the first transition state in the aqueous cleavage of the Si-H bond of SiH-H on an edge of a ten-atom cage cut from silicon and capped with H, as on a (100) face (a cluster model of silicon) by OH⁻ (3 further explicit waters, etchant at 1 mol/L, associative path; at this point: Si-O forms) was studied in ωB97M-V/SMD//B3LYP-D4, where its Si-H Wiberg bond order (bond to the leaving group) equals 0.84, its net atomic charge of the silicon centre from intrinsic atomic orbitals equals 0.33 e, its q$_{IAO}$(leaving H) equals -0.22 e and its Wiberg bond index of the forming Si–O bond equals 0.16.
Within ωB97M-V/SMD//B3LYP-D4, the intermediate in the aqueous oxidation of the Si-H bond of Si(NH2)3-H (a cluster model of hydrogen-rich nitride or polysilazane) by HO2⁻ (3 further explicit waters, etchant at 1 mol/L, multistep oxidation; at this point: adduct) is found to have a Si-H Wiberg bond order (bond to the leaving group) of 0.73, a net atomic charge of the silicon centre from intrinsic atomic orbitals of 1.47 e, a q$_{IAO}$(leaving H) of -0.31 e and a Wiberg bond index of the newly formed Si–O bond of 0.58.
Within ωB97M-V/SMD//B3LYP-D4, the intermediate in the aqueous oxidation of the Si-H bond of SiHF2-H by peracetic acid (3 further explicit waters, etchant at 1 mol/L, multistep oxidation; at this point: adduct) is found to have a Si-H Wiberg bond order (bond to the leaving group) of 0.84, a net atomic charge of the silicon centre from intrinsic atomic orbitals of 1.46 e, a q$_{IAO}$(leaving H) of -0.23 e and a Wiberg bond index of the newly formed Si–O bond of 0.44.
Within ωB97M-V/SMD//B3LYP-D4, the intermediate in the aqueous cleavage of the Si-H bond of SiH2(GeH3)-H (a cluster model of SiGe) by F⁻ (3 further explicit waters, etchant at 1 mol/L, associative path; at this point: adduct) is found to have a Si-H Wiberg bond order (bond to the leaving group) of 0.91, a net atomic charge of the silicon centre from intrinsic atomic orbitals of 0.69 e, a q$_{IAO}$(leaving H) of -0.18 e and a Wiberg bond index of the newly formed Si–F bond of 0.29.